DFT results

When Ca4Al2Si2O11 (C2) is calculated with r2SCAN shifted to the HSE06 gap, the n(0) is 1.75, the optical permittivity ε_opt is 3.08, the index of refraction n for 589 nm light is 1.77, the birefringence in the long-wavelength limit is 0.021, the Δn at 589 nm is 0.021 and the Abbe number V_d is 64.
We ran r2SCAN shifted to the HSE06 gap on LaAl4Am3O12 (C2) and found that its n(0) is 2.10, its optical permittivity ε_opt is 4.41, its index of refraction n for 589 nm light is 2.20, its birefringence in the long-wavelength limit is 0.104, its Δn at 589 nm is 0.174 and its Abbe number V_d is 9.6.
When Cs2BaPb2Se4 (C2/m) is calculated with r2SCAN+rVV10 shifted to the HSE06 gap, the n(0) is 2.48, the optical permittivity ε_opt is 6.17, the index of refraction n for 589 nm light is 2.84, the birefringence in the long-wavelength limit is 0.182, the Δn at 589 nm is 0.383 and the direct optical absorption onset E_onset at 1 μm⁻¹ is 1.96 eV.
When NiTa2F12 (P-1) is calculated with r2SCAN+U+rVV10 shifted to the HSE06 gap, the n(0) is 1.58, the optical permittivity ε_opt is 2.49, the index of refraction n for 589 nm light is 1.59, the birefringence in the long-wavelength limit is 0.020, the Δn at 589 nm is 0.021 and the Abbe number V_d is 60.
We ran r2SCAN+U shifted to the HSE06 gap on Ba2NpMoO6 (I4/m) and found that its n(0) is 2.36, its optical permittivity ε_opt is 5.57, its index of refraction n for 589 nm light is 2.96, its birefringence in the long-wavelength limit is 0.186, its Δn at 589 nm is 1.472 and its direct optical absorption onset E_onset at 1 μm⁻¹ is 1.54 eV.
We ran r2SCAN+U+rVV10 shifted to the HSE06 gap on Ba2FeO3Br (P4/nmm) and found that its n(0) is 2.03, its optical permittivity ε_opt is 4.11, its index of refraction n for 589 nm light is 2.09, its birefringence in the long-wavelength limit is 0.013, its Δn at 589 nm is 0.022 and its Abbe number V_d is 23.
We ran r2SCAN+rVV10 shifted to the HSE06 gap on C6H7K2NO9S (P-1) and found that its n(0) is 1.78, its optical permittivity ε_opt is 3.18, its index of refraction n for 589 nm light is 1.97, its birefringence in the long-wavelength limit is 0.625, its Δn at 589 nm is 1.033 and its direct optical absorption onset E_onset at 1 μm⁻¹ is 2.75 eV.
We ran r2SCAN shifted to the HSE06 gap on AgAsF6 (Fm-3m) and found that its n(0) is 1.41, its optical permittivity ε_opt is 1.99, its index of refraction n for 589 nm light is 1.43, its Abbe number V_d is 43, its direct optical absorption onset E_onset at 1 μm⁻¹ is 4.42 eV and its calculated onset energy in excess of the band gap E_g is 0.35 eV.